{"formula": "surface obtained by adding 1.1 F atoms per nm² to bare Al(110)", "case": "recoil ejection of AlF from the surface, single 2.492 eV recoil event, entire AlF fragment knocked perpendicularly away from the surface, initially held by 7 Al–Al bonds with its Al atom 1.68 Å lower than the highest atom, lateral cell area 0.90 nm², 0 K", "xc": "r2SCAN molecular dynamics", "magnetic moment within the AlF's atomic spheres (at 16.52 fs) [μB]": 0.00, "magnetic moment within the AlF's atomic spheres (at 35.39 fs) [μB]": 0.00, "magnetic moment within the AlF's atomic spheres (at 58.28 fs) [μB]": 0.00, "magnetic moment within the AlF's atomic spheres (at 84.43 fs) [μB]": 0.00, "magnetic moment within the AlF's atomic spheres (at 120.39 fs) [μB]": 0.00}